Simulation summary

When HfCo<sub>2</sub>Sn (No. 131) (spin-paired calculation) is calculated with MVS, the DOS within ~0.4 eV of E<sub>F</sub> is 0.835 states/eV per atom.
When WMo2Te6 (C2/m) (+2.4% biaxial strain in the (001) plane, other dimensions held) is calculated with rVV10, the calculated bandgap energy is 0.0 eV.